| compound | space group | case | functional | remark | result | measured |
|---|---|---|---|---|---|---|
| Zr$_4$Co$_4$NiPd | Pmmm, no. 47 | m/n superlattice, m = 1, n = 1 | DFT (LDA) | - | density of states within about 0.4 eV of the Fermi level 1.062 states/eV per atom | - |
| ZrTaNbMoS8 | Cm | 1 + 1 superlattice | DFT (LDA) | - | density of states within about 0.4 eV of the Fermi level 0.550 states/eV per atom | - |
| ordered Mo$_{0.5}$W$_{0.5}$Co$_4$Pt | P$\bar{4}$m2, no. 115 | m/n superlattice, m = 1, n = 1 | AM05 | doubtful | density of states within about 0.4 eV of the Fermi level 1.508 states/eV per atom; spin polarisation near the Fermi level -47.61 %; largest spin moment on one atom 1.104 μB | - |
| TaNbGa | I4mm, no. 107 | - | DFT-PBEsol | - | density of states within about 0.4 eV of the Fermi level 0.826 states/eV per atom | - |
| 2H-TaS$_2$ | - | - | DFT (LDA) | - | density of states within about 0.4 eV of the Fermi level 0.648 states/eV per atom | - |
| NiPtGe$_4$ | P2/m, no. 10 | m/n superlattice, m = 1, n = 1 | DFT-PBEsol | - | density of states within about 0.4 eV of the Fermi level 0.381 states/eV per atom; shear modulus (Hill average) 57.42 GPa; Young's modulus (Hill average) 149.9 GPa; highest zone-centre vibration of the computed cell 267.0 cm⁻¹; Poisson's ratio (Hill average) 0.305; longitudinal speed of sound in a polycrystal 4.701 km/s | - |
| PtWSe$_4$ | R$\bar{3}$m, no. 166 | m/n superlattice, m = 2, n = 2 | rev-vdW-DF2 | - | density of states within about 0.4 eV of the Fermi level 0.363 states/eV per atom | - |
| MgLaGa$_4$ | F$\bar{4}$3m, no. 216 | - | TM | - | density of states within about 0.4 eV of the Fermi level 0.696 states/eV per atom | - |
| CoNi | P4/nmm, no. 129 | - | mBEEF | - | density of states within about 0.4 eV of the Fermi level 0.921 states/eV per atom; spin polarisation near the Fermi level -71.26 %; largest spin moment on one atom 1.907 μB | CoNi (Fm-3m): ordered moment = 1.8 μB (for Co, neutron diffraction) |
| alpha-SnO | - | - | DFT (LDA) | - | density of states within about 0.4 eV of the Fermi level 0.055 states/eV per atom | - |
| LiMgYAg | Pmm2, no. 25 | m/n superlattice, m = 2, n = 2 | r²SCAN-L | doubtful: the cells may differ in a second way, such as a distortion that only some of them made, so their differences needn't come from the stated change | density of states within about 0.4 eV of the Fermi level 0.763 states/eV per atom | - |
| WHfS$_4$ | Cmm2, no. 35 | - | HSE06+D3(BJ) | - | density of states within about 0.4 eV of the Fermi level 0.344 states/eV per atom | - |
| CoPd$_3$ | P6$_3$/mmc, no. 194 | - | AM05 | - | density of states within about 0.4 eV of the Fermi level 1.409 states/eV per atom; spin polarisation near the Fermi level -62.40 %; largest spin moment on one atom 2.075 μB | CoPd3 (phase not stated): ordered moment = 2 μB (for Co, neutron diffraction) |
| Au$_2$AgIn | Pmmn, no. 59 | - | vdW-DF2 | - | density of states within about 0.4 eV of the Fermi level 0.308 states/eV per atom | - |
| ordered TaMo$_{0.5}$W$_{0.5}$N | P2$_1$/m, no. 11 | m/n superlattice, m = 2, n = 2 | DFT-PBEsol | - | density of states within about 0.4 eV of the Fermi level 0.270 states/eV per atom | - |
| ordered Hf$_{0.5}$Zr$_{0.5}$CuSn$_{0.5}$Si$_{0.5}$P | Pmm2, no. 25 | m/n superlattice, m = 1, n = 1 | LAK | - | density of states within about 0.4 eV of the Fermi level 0.158 states/eV per atom | - |